Computed values

We ran r2SCAN+rVV10 on RhAt3 (space group C2/m, No. 12) and found that its effective mass of electrons in the layer plane is 1.1 m_e, its electron DOS effective mass is 1.2 m_e, its N_c at 300 K is 3.4e+19 per cm³, its CB1–CB2 separation is 0.11 eV, its effective mass of holes is 1.9 m_e and its in-plane hole effective mass is 2.3 m_e.